Simulation summary

Task: estimate the DFT (r2SCAN) result for Ta₆Nb₃Te₂S₃ (P2₁/m, No. 11).
Answer: volume 19 Å³/atom

Q: What does DFT (r2SCAN) give for AgPd3S4 (P42/m)?
A: The bulk modulus is 101 GPa.